compound; method; remark; result
the Σ3 (55-7)/(-1-13)[1-10] asymmetric tilt grain boundary in fcc Cu; DFT (r2SCAN); this method missed its lab check; "grain boundary energy 0.655 J/m2; excess volume per unit area 0.19 Å"
Σ3 (112)[1-10] symmetric tilt grain boundary in bcc W; DFT (PBEsol); the same calculation in r2SCAN missed its lab check; grain boundary energy 0.744 J/m2
Σ11 (113)[1-10] symmetric tilt grain boundary in bcc Mo; DFT (r2SCAN); this method missed its lab check; "grain boundary energy 2.032 J/m2; excess volume per unit area 0.28 Å"
the Σ5 (110)/(7-10)[001] asymmetric tilt grain boundary in fcc Ir; DFT (PBEsol); the same calculation in r2SCAN missed its lab check; grain boundary energy 2.002 J/m2
Σ75 (7-51)[11-2] symmetric tilt grain boundary in CsCl-type NiAl; DFT (PBEsol); "not checked against measurements; may depend on the cell's size"; grain boundary energy 1.245 J/m2